{"formula": "BaMg2H6", "sg": "P4/mmm", "xc": "DFT-PBEsol", "softest optical mode frequency at q = 0 (negative if unstable) [cm⁻¹]": 155.9, "mean electronic dielectric constant ε∞": 4.006, "mean long-wavelength refractive index": 2.001, "refractive index difference ne − no": -0.147}
{"formula": "CGeSn2", "sg": "P-4m2", "xc": "DFT (r2SCAN)", "computed electronic band gap [eV]": 0.00}
{"formula": "NbW", "sg": "Fd-3m", "xc": "hybrid DFT (HSE06)", "remark": "doubtful: it includes the strain energy of another functional's geometry", "formation energy [eV per atom]": -0.06}
{"formula": "Al2As3B2P", "sg": "Cm", "xc": "DFT-PBEsol", "compression modulus [GPa]": 95}
{"formula": "AgS2", "sg": "Pa-3", "xc": "LAK", "mean density of states in a window of roughly ±0.4 eV centred on EF [states/eV per atom]": 0.464}
{"formula": "TiAl3-type Pd3V", "case": "[100]–[001] shear strain: +1.5%", "xc": "SevenNet-l3i5 (machine-learned potential)", "softest optical mode frequency at q = 0 (negative if unstable) [cm⁻¹]": 116.7}
{"formula": "BiBr6CsLi2", "sg": "R-3", "case": "+1% (10-10) biaxial strain", "xc": "DFT (r2SCAN)", "unit-cell parameter c [Å]": 26.57, "mass density [g/cc]": 3.659, "mean nearest-neighbor separation [Å]": 2.854, "shortest bond length from Br to its first coordination sphere [Å]": 2.741, "longest Br–neighbour distance in the first coordination sphere [Å]": 2.877, "relative change in the (10-10) interplanar spacing [%]": -0.523}
{"formula": "MoCuAl", "sg": "P4/nmm", "xc": "r2SCAN+SOC", "mean density of states in a window of roughly ±0.2 eV centred on EF [states/eV per atom]": 0.373}